DFT results

Ba3ScTi2O9 (space group P-3m1, no. 164) by PBEsol => density of states within about 0.4 eV of the Fermi level 0.554 states/eV per atom, spin polarisation near the Fermi level -13.98 %, largest spin moment on one atom 0.083 μB
La6CO5 (space group C2/m, no. 12) by r2SCAN => density of states within about 0.4 eV of the Fermi level 0.364 states/eV per atom
Hf3Ta4NbC8 (space group Cm, no. 8) by r2SCAN => density of states within about 0.4 eV of the Fermi level 0.270 states/eV per atom
La6BiSb3Te2 (space group P-1), neutral Te vacancy, 36-atom cell by LDA => density of states within about 0.4 eV of the Fermi level 0.431 states/eV per atom